| Compound | Symmetry | System | Theory | Remark | Result | lab value |
|---|---|---|---|---|---|---|
| MoSTe | R3m | - | DFT-LDA | - | calculated energy gap 0.26 eV | - |
| CdPbSSe | R3m | +1.5% biaxial strain parallel to (11-20) | PET-OMAD-S (machine-learned potential) | - | cell volume per atom 24.2 Å³/atom | - |
| ordered In0.5Ga0.25Al0.25As0.5P0.5 | Pmm2 | - | DFT-LDA | - | orientationally averaged effective hole mass (harmonic average) 0.136 mₑ | - |
| GeSi2O6 | C2 | -1% biaxial strain parallel to (001) | rigid-ion Morse (force field) | - | E(ε) − E(0) 0.638 meV/atom; avg. in-plane stress (+ = tension) -0.760 GPa | - |
| NiAs-type baria | - | under uniaxial strain of -0.8% in the [1-100] direction | DFT (PBEsol) | doubtful | CBM effective mass 0.53 mₑ | unstrained BaO (phase not stated): electron mass = 0.86 m_e (500 to 700 K, polaron, Hall mobility) |
| CuPt-ordered InGaAs2 | R3m | -1.5% biaxial strain in the (0001) plane | DFT (PBE) | - | perpendicular strain ε⊥ along the (0001) normal 0.751 % | - |
| Li3Pb | Fm-3m | - | DFT (PBE) | - | compression modulus 25 GPa | - |
| tungstia | P4/nmm | - | MACE-MPA-0 (machine-learned potential) | - | C44 61.26 GPa; Poisson's ratio (Hill) 0.269; longitudinal acoustic velocity (polycrystalline average) 6.713 km s⁻¹; transverse elastic wave velocity in the polycrystal 3.772 km s⁻¹; elastic Debye temperature θD 512.8 K | WO3 (phase not stated): Debye temperature = 380 K (1 to 55 K, calorimetric, heat capacity) |
| Sr2NbSnO6 | P4/mmm | - | DFT (PBEsol) | - | E_form -2.56 eV atom⁻¹ | - |
| ordered Ta0.5Nb0.5N | Pmm2 | +2% biaxial strain parallel to (010) | DFT (PBE) | - | cell volume per atom 11.3 Å³/atom | - |
| BeZnO2 | Pmn2_1 | -1% biaxial strain parallel to (001) | optB88-vdW | - | E(ε) − E(0) 0.186 meV/atom; avg. in-plane stress (+ = tension) -0.877 GPa | - |
| MnZn | Pm-3m | - | DFT (PBEsol) | not the ground state | N(E) within ~0.2 eV of EF 0.513 states/eV per atom; Fermi velocity averaged over the Fermi surface 3.075 10⁵ m/s; near-EF spin polarization -49.80 %; maximum site-projected spin moment 2.783 μ_B | Mn0.50Zn0.50 (alloy, β1, CsCl type, Pm-3m): ordered moment = 3.4 μB (for Mn, canted, total Mn moment, neutron diffraction) |